rSCAN predicts that CdSnPAs (I212121) (remark: doubtful: it includes the strain energy of another functional's geometry) has an E_form of -0.2 eV/atom.
optPBE-vdW predicts that K2PbBr4 (C2/m) (remark: doubtful: it relaxed to a cell whose proportions differ from the given one's by over 8%; without LO-TO splitting) has a highest optical phonon frequency at Γ of 134 cm-1.
PET-OMat-S (machine-learned potential) predicts that BeAg2SnS4 (I-4) has a shear modulus (VRH average) of 20.93 GPa, a Young's modulus E in the Hill approximation of 56.24 GPa, an elastic modulus C11 of 82.27 GPa, an elastic modulus C12 of 52.97 GPa, an elastic modulus C13 of 49.76 GPa and an elastic modulus C33 of 72.32 GPa.
AM05 gives TiIrBi (F-43m) an average electron effective mass of 0.16 m_e.
r²SCAN+SOC predicts that In4AsP2Te (Cmmm) has an E_form of -0.2 eV/atom.
MACE-MPA-0 (machine-learned potential) predicts that Ru4CuAl5 (P-6m2) has an atomic volume of 14 A^3/atom.
SCAN+rVV10 gives Ta5Rh (P4/mmm) (+2% (001) biaxial strain) an electronic DOS in a window of about ±0.2 eV centered on the Fermi energy of 0.736 states/eV per atom, an E(ε) − E(0) of 12.51 meV per atom and an average in-plane stress (tensile positive) of 6.059 GPa.
HSE06 gives Rb2AuInBr4 (P2/m) a theoretical minimum direct band gap of 3.501 eV.